GGA-PBEsol predicts that SnGe$_3$(1 1 0) (space group Pmm2, No. 25) (H-passivated thin film, t = 10.6 Å) has an excess energy per unit surface area vs. the bulk and free H$_2$ molecules of 0.433 J m⁻².
HSE06 hybrid DFT predicts that the (010) surface of SnGe5 (space group P21/m) (4.1 Å film, hydrogen-capped) (remark: doubtful: it includes the strain energy of another functional's geometry) has an excess energy per unit surface area vs. the bulk and free H$_2$ molecules of 0.282 J m⁻².